Simulation summary

compound, symmetry, system, method, remark, result
MgO, Fm-3m, "B on Mg's site next to Ti on Mg's site, charge +1, spin 1, about C1 symmetry, nucleus: Mg with 5 O at 2.01 to 2.10 Å, 3.05 Å from the atom with the most spin", PBEsol on HSE06 geometries, -, ²⁵Mg quadrupolar coupling constant CQ 6.69 MHz; Voronoi atomic spin population ρ 0.039 electrons
"H loss from cyclo[C(CH2CH3)CH2CH2CH2CH]* to the surface, giving cyclo[C(CH2CH3)CH2CH2CHCH]* + H*, on Co/Si-terminated CoSi2(110)", -, -, harmonic transition-state theory on optB88-vdW//rev-vdW-DF2, the same calculation in rev-vdW-DF2 missed its lab check on barriers, "200 °C forward rate constant, log10(k/s⁻¹) 4.6; 300 °C forward rate constant, log10(k/s⁻¹) 6.1; 400 °C forward rate constant, log10(k/s⁻¹) 7.2; common logarithm of the rate constant of the back reaction in s⁻¹ per site, at 300 °C and unit coverages 9.0; log10 of the reaction probability per gas-surface collision at 300 °C -1.4"